Calculated properties

compound, system, method, remark, gallium-71 quadrupolar coupling C_Q [MHz]
am-InGaZnO4, "Ga atom (bonded to 5 O at 1.85 to 2.02 Å), defect-free, melt-quenched sample 6", r2SCAN with semicore states, such values missed their lab check; a learned potential made the glass, -8.7